{"compound": "Zn₂Ni₃O₈", "space_group": "R-3m", "method": "r2SCAN+U", "mean atomic volume [Å³ per atom]": 9.9}